According to HSE06 on r2SCAN geometries, an O atom (bonded to 4 In; 3.36 Å from the defect) at interstitial H (charge -1; as a hydroxyl; nearest metals Zn at 2.3 Å, In at 2.4 Å, Zn at 2.4 Å, Zn at 2.5 Å and Zn at 2.8 Å) in amorphous InGaZnO4 (remark: such values missed their lab check; a learned potential made the glass; it may ionize in a larger cell; metals trap two of the electrons, and in HSE06 such forms are almost never as stable as charge +1; includes a lasting rearrangement of the glass) has a ¹⁷O quadrupole coupling constant (C_Q) of 2.52 MHz.

According to r2SCAN, an O atom (bonded to 1 In and 2 Ga at 1.87 to 2.05 Å) in amorphous In-Ga-Zn oxide (In:Ga:Zn = 4:1:1) (defect-free, quenched sample 3) (remark: such values missed their lab check; a learned potential made the glass) has a ¹⁷O quadrupole coupling constant (C_Q) of 4.68 MHz and a ηQ of 0.41.